First-principles data

r²SCAN ΔSCF on r²SCAN+rVV10 geometries gives an N atom (bonded to 2 C and Zr) of intact adsorbed ZrCp(NMe2)3 on pristine α-Al₂O₃(0001) (coverage = 0.73/nm2) (remark: not checked against measurements; partly dissociated, with a bond stretched by over 18%; at best metastable, as a reacted form is lower) a shift in N 1s binding energy from N bonded to 2 C and Zr in gas-phase ZrCp(NMe2)3 (mean over 3 atoms) of 0.07 eV, an initial-state part of the N 1s shift (relative to N bonded to 2 C and Zr in gaseous ZrCp(NMe2)3, a mean over 3 such atoms) of 0.94 eV and a final-state (screening) part of the N 1s shift (relative to N bonded to 2 C and Zr in gaseous ZrCp(NMe2)3, a mean over 3 such atoms) of -0.87 eV.

harmonic transition-state theory on r²SCAN+rVV10//rev-vdW-DF2 predicts that NiCl₂* + Zn* → NiCl* + ZnCl* on Ni(111) (remark: the same calculation in rev-vdW-DF2 missed its lab check on barriers; close to its periodic image, so may depend on the cell's size) has a log10 of the forward rate constant in site⁻¹ s⁻¹ at 200 °C and unit coverages of 8.1, a log10 of the forward rate constant in site⁻¹ s⁻¹ at 300 °C and unit coverages of 8.9, a log10 of the forward rate constant in site⁻¹ s⁻¹ at 400 °C and unit coverages of 9.5 and a lg(k_rev/s⁻¹) at 300 °C, site-normalised, unit coverages of 11.2.

RPBE//rev-vdW-DF2 gives the reaction SiH₃Cl* → SiH₂Cl* + H* on Si-terminated TaSi₂(101̄2) precovered with 3.9 N(CH₃)₂ per nm² (1.53 nm² of surface per periodic cell) (remark: the saddle has no imaginary mode on a rigid slab; the layer rearranges into a higher form than its reference, and a lower one may exist; it binds differently on the clean surface) a transition-state energy relative to that on the clean surface, both referenced to the gas phase of 0.98 eV.

harmonic transition-state theory on optB88-vdW//rev-vdW-DF2 gives *Al(CH₃)₃Cl → *Al(CH₃)₃ + *Cl over Ru(0001) (remark: the same calculation in rev-vdW-DF2 missed its lab check on barriers; a bond is so stretched that an adsorbate may be little more than its pieces; only an estimate, as no saddle converged) a log10(kf/s⁻¹) at 200 °C of 10.4, a log10(kf/s⁻¹) at 300 °C of 10.9 and a log10(kf/s⁻¹) at 400 °C of 11.2.